Simulation summary

At the r²SCAN level, FeV₃ in P4/mmm, #123 shows a wavelength of the dip in R(λ) of 510 nm and a reflectance at the dip of 53 %.
At the r²SCAN level, TcHgAg₂F₈ in P2/m, #10 shows a magnitude of the spin contribution to the technetium magnetic moment in the presence of SOC of 1.72 μ_B.
According to r²SCAN, Ga₂Sc₆CN in Fm-3m, #225 has a bulk elastic modulus of 113 GPa.
According to r2SCAN+rVV10, Ir₃PdSe₈ in C2/m, #12 has a bare intraband plasma frequency ħω_p of 3.62 eV, an unscreened plasma energy (minimum over polarisation directions) of 2.90 eV, a lowest plasmon energy ħω_pl of 21.77 eV, a solar absorptance of an opaque sample of 48 %, a visible light transmittance of a 10 nm film of 35 % and a spectral width of the hyperbolic regime of 0.00 eV.
At the r2SCAN+rVV10 level, SnRhTe₄ in C2/m, #12 shows a bare intraband plasma frequency ħω_p of 2.58 eV, an unscreened plasma energy (minimum over polarisation directions) of 1.87 eV, a lowest plasmon energy ħω_pl of 17.42 eV, a solar absorptance of an opaque sample of 51 %, a visible light transmittance of a 10 nm film of 20 % and a spectral width of the hyperbolic regime of 0.00 eV.
At the HSE level, Na2CeTiCl8 in P2/m shows a largest unsigned sphere-projected magnetic moment among cerium sites of 0.98 μ_B and a largest unsigned sphere-projected magnetic moment among titanium sites of 0.82 μ_B.
According to r²SCAN, Ti2Co4GaGe in R-3m has an orbital-resolved DOS at E_F for Ti 3d (eV⁻¹ per Ti atom) of 0.46, an orbital-resolved DOS at E_F for Co 3d (eV⁻¹ per Co atom) of 0.28, an orbital-resolved DOS at E_F for Ga 4s (eV⁻¹ per Ga atom) of 0.011, an orbital-resolved DOS at E_F for Ga 4p (eV⁻¹ per Ga atom) of 0.23, an orbital-resolved DOS at E_F for Ge 4s (eV⁻¹ per Ge atom) of 0.014 and an orbital-resolved DOS at E_F for Ge 4p (eV⁻¹ per Ge atom) of 0.15.
According to r²SCAN, ordered Cs₁.₅K₀.₅O₃ in R-3c, #167 has a ρλ product along the least favorable axis of 151 ×10⁻¹⁶ Ω m² and a spin polarisation of the current of -100 %.
According to r2SCAN+U, Fe₈Ni₃Ba₂Sb₂O₂₂ in C2/m, #12 has a magnitude of the spin contribution to the nickel magnetic moment in the presence of SOC of 1.61 μ_B and a net spin moment μ_S from a spin-orbit calculation of 17.99 μB per formula unit.
At the r²SCAN level, Ga₄PdBa₄ in P4₂/nmc, #137 shows a Ga 4p electron count per atom (filled states) of 2.7 and a centroid of the occupied Ga 4p PDOS (E_VBM = 0) of -1.71 eV.
According to r²SCAN, CuRu₆Ta₅ in Immm, #71 has a C44 of 112 GPa, a C55 of 56.2 GPa and a C66 of 113 GPa.
At the r2SCAN+U shifted to the HSE06 gap level, Co2CrO5 in C2/c shows a long-wavelength refractive index of 2.99, a high-frequency dielectric constant of 8.91, an index of refraction at 589 nm of 3.11, a zero-frequency electronic birefringence Δn(0) of 0.779, a birefringence Δn at 589 nm of 1.276 and a direct optical absorption onset E_onset at 1 μm⁻¹ of 1.53 eV.
At the r²SCAN level, CeLi₂N₂ in P-3m1, #164 shows a V_zz(Li) of -0.10 ×10²¹ V/m², a quadrupole asymmetry parameter for lithium of 0.00, an unsigned quadrupole coupling constant (QCC) of Li of 0.097 MHz, a highest nuclear quadrupole resonance frequency of lithium of 0.048 MHz, a V_zz(Ce) of 15.5 ×10²¹ V/m² and a quadrupole asymmetry parameter for cerium of 0.00.
At the r2SCAN+rVV10 level, BiSn in Imm2, #44 shows a V_zz(Sn) of 0.52 ×10²¹ V/m², a quadrupole asymmetry parameter for tin of 0.56, a V_zz(Bi) of 15.4 ×10²¹ V/m², a quadrupole asymmetry parameter for bismuth of 0.62, an unsigned quadrupole coupling constant (QCC) of Bi of 157 MHz and a highest nuclear quadrupole resonance frequency of bismuth of 25.3 MHz.
According to r2SCAN+rVV10, C₂₂H₃₄Co₂N₂O₂₀ in P-1, #2 has an E_form of -0.68 eV/atom.
According to r²SCAN, W₃Y₂Si₄ in P2₁/c, #14 has a free-carrier plasma frequency of 1.95 eV, a square root of the mean-square Fermi velocity of 3.20 ×10⁵ m/s, a ρλ of 44.8 ×10⁻¹⁶ Ω m², a smallest intraband plasma frequency of 1.58 eV, a maximum plasma frequency of 2.17 eV and a resistivity scaling figure of merit ρλ for the best axis of 37.4 ×10⁻¹⁶ Ω m².
At the r²SCAN level, Nb3SnH2 in Ama2 shows an imaginary part of the interband dielectric function at 3 eV of 18 and an imaginary part of the interband dielectric function at 5 eV of 9.8.
According to r2SCAN+rVV10, C₃₂H₃₀Cl₂N₆Pd in C2, #5 has a CBM effective mass of 8.40 mₑ.
According to r2SCAN+U, MgMnO(PO4) in Cc has an AFM–PM transition temperature T_N of 30 K, a T_ord (mean field) of 63 K, a Weiss constant θ of 55 K, a total magnon bandwidth W_mag of 16 meV, a maximum spin-wave velocity of 1.0 km s⁻¹ and a minimum magnon velocity v_min of 0.33 km s⁻¹.
At the r2SCAN+rVV10 shifted to the HSE06 gap level, K3NdAc2Se6 in C2/m shows a long-wavelength refractive index of 2.21, a high-frequency dielectric constant of 4.89, an index of refraction at 589 nm of 2.34, a zero-frequency electronic birefringence Δn(0) of 0.115, a birefringence Δn at 589 nm of 0.151 and a ν_d of 12.
According to r²SCAN, RuFe₃Zr₂ in P6₃/mmc, #194 has a CIELAB lightness of 81, a CIE 1976 a* coordinate of 2, a CIELAB b* of 2 and a colour coordinate C* (CIELAB) of 3.
At the HSE level, C₆H₁₄Bi₂I₈N₂O₄S₂ in P2₁, #4 shows a theoretical smallest valence-to-conduction band separation at the same k-point of 3.15 eV, a bandgap calculated with spin–orbit coupling (SOC) of 2.08 eV and a theoretical smallest direct gap including spin–orbit coupling (SOC) of 2.08 eV.
At the r²SCAN level, HfTaN in C2/m shows an E_form of -1.21 eV/atom.
According to r2SCAN+rVV10, Ra₃TeSe₂ in P-3m1, #164 has a ΔE(VB1–VB2) of 0.00 eV.
At the r²SCAN level, YAgAu in I4mm shows a density of states at the Fermi level with spin-orbit coupling of 0.36 per eV per atom.
At the r²SCAN level, Au₂Pt₁₅La₂ in R-3m, #166 shows an imaginary part of the interband dielectric function at 0.5 eV of 150, an imaginary part of the interband dielectric function at 0.75 eV of 62, an imaginary part of the interband dielectric function at 1 eV of 45, an imaginary part of the interband dielectric function at 1.25 eV of 39, an imaginary part of the interband dielectric function at 1.5 eV of 29 and an imaginary part of the interband dielectric function at 2 eV of 21.
At the r2SCAN+U level, PuUTl₂Br₈ in P2/m, #10 shows a maximum spin moment within an atomic sphere of 4.80 μ_B.
At the r²SCAN level, Pd₅Mn₃ in Cmmm, #65 shows an E_form of -0.48 eV/atom.
At the r²SCAN level, NaAl₂O₆P in C2/c, #15 shows an average Bader charge of Na of 0.90 e, an average Bader charge of Al of 2.59 e, an average Bader charge of P of 3.91 e and an average Bader charge of O of -1.67 e.
According to r2SCAN+rVV10, RuFeS₂ in P-4m2, #115 has an atomic volume of 17.5 Å³ per atom.
According to r2SCAN+rVV10, ordered Y₃SbTe₁.₅Se₀.₅ in C2/m, #12 has a ρλ product along the least favorable axis of 39.1 ×10⁻¹⁶ Ω m².
At the r2SCAN+U level, FeLa₄O₈ in Cmmm, #65 shows a mean Bader atomic volume of lanthanum of 17.7 Å³, a mean Bader atomic volume of iron of 6.7 Å³ and a mean Bader atomic volume of oxygen of 13.1 Å³.